| Crystal | System | Functional | Remark | Infrared intensity (per cell, summed over both in-plane directions) [km/mol] |
|---|---|---|---|---|
| silicon (001) (clean, 2x1 reconstruction) | band of the Si-H stretch of SiH2 bonded to Ge and Si (one mode per cell) at the reacting site after the step Si2H6(g) → Si2H5* + H* (at the two atoms of one dimer (bare Si and bare Ge)), 2.4 nm² per periodic cell | PBEsol | not checked against measurements; the product may have lower forms; rough, from few k-points | 63 |